| formula | symmetry | method | remark | result |
|---|---|---|---|---|
| Sc3SeBr4Cl3 | P3m1, No. 156 | r2SCAN+rVV10 | - | mean electron mass 2.00 electron masses |
| SrAu2In5 | Immm, No. 71 | DFT-r2SCAN | - | interband ε2 (3 eV) 12; interband ε2 (5 eV) 2.7 |
| Li2CrV3O8 | C2/c, No. 15 | r2SCAN+U | - | electron density of states mass 3.2 m_e; effective density of conduction states at 300 K 1.5e+20 per cm³; distance to the next conduction band of its spin 0.00 eV; distance to the conduction bottom of the other spin 0.67 eV; hole mass 3.6 m_e; hole density of states mass 4.4 m_e |
| C11H12ClNO4S | P-1, No. 2 | r2SCAN+rVV10 | - | electrons per atom (filled shells, N 2p) 3.4; band centre from the valence band top (filled shells, N 2p) -5.34 eV; electrons per atom (filled shells, S 3p) 1.6; band centre from the valence band top (filled shells, S 3p) -7.86 eV; electrons per atom (filled shells, Cl 3p) 5.1; band centre from the valence band top (filled shells, Cl 3p) -3.88 eV |
| Li7Nb8O24 | P1 | DFT-HSE06 | - | theoretical band gap 2.34 eV |
| Li2Sr2Al(PO4)3 | P21/c | DFT-r2SCAN | - | mean Bader basin volume (Li) 3.0 Å³; mean Bader basin volume (Sr) 16.8 Å³; mean Bader basin volume (Al) 3.2 Å³; mean Bader basin volume (P) 2.8 Å³; mean Bader basin volume (O) 15.2 Å³ |
| Y4Al4O11 | Pm, No. 6 | DFT-r2SCAN | - | hole mass (at 19° from the normal to the bc plane) 0.72 m_e; hole mass (at 19° from c) 1.1 m_e; hole mass (along b) 3.3 m_e |
| CrPSeS3 | C2/m, No. 12 | r2SCAN+rVV10 | - | elastic constant (C11) 119 GPa; elastic constant (C12) 34.3 GPa; elastic constant (C13) 10.1 GPa; elastic constant (C22) 78.1 GPa; elastic constant (C23) 10.8 GPa; elastic constant (C33) 32.9 GPa |
| PtSnO4 | Cmmm | DFT-r2SCAN | - | bulk modulus 227 GPa |
| Cr3Ni3Rh2 | Immm | DFT-r2SCAN | - | nearest neighbours (Ni–Ni) 2.52 Å; nearest neighbours (Cr–Ni) 2.53 Å; nearest neighbours (Cr–Cr) 2.56 Å; nearest neighbours (Cr–Rh) 2.58 Å |
| ZrNb3O6 | R-3 | DFT-r2SCAN | - | distance to the next valence band 0.35 eV |
| Mg4NiZn3 | P4/mmm | DFT-r2SCAN | - | interband ε2 (0.5 eV) 115; interband ε2 (0.75 eV) 109; interband ε2 (1 eV) 48; interband ε2 (1.25 eV) 43; interband ε2 (1.5 eV) 31; interband ε2 (2 eV) 17 |
| GaSn4Se6 | Cc, No. 9 | r2SCAN+rVV10 | - | mean Bader basin volume (Ga) 14.1 Å³; mean Bader basin volume (Sn) 26.3 Å³; mean Bader basin volume (Se) 34.2 Å³ |
| Ga5O7(OH) | P63mc, No. 186 | r2SCAN + spin-orbit coupling | - | valence spin splitting 0.00 meV; conduction spin splitting 0.00 meV |
| Co2AlGe | Fm-3m | DFT-r2SCAN | metallic, and in good metals electrons carry most of the heat | bulk over shear modulus 2.05; longitudinal sound speed 6.43 km/s; transverse sound speed 3.49 km/s; mean sound speed 3.90 km/s; Debye temperature 514 K; minimum lattice thermal conductivity 1.5 W/(m K) |
| Ti2VCo | P4/mmm, No. 123 | DFT-r2SCAN | metallic, and in good metals electrons carry most of the heat | bulk over shear modulus 1.91; longitudinal sound speed 6.09 km/s; transverse sound speed 3.38 km/s; mean sound speed 3.77 km/s; Debye temperature 460 K; minimum lattice thermal conductivity 1.2 W/(m K) |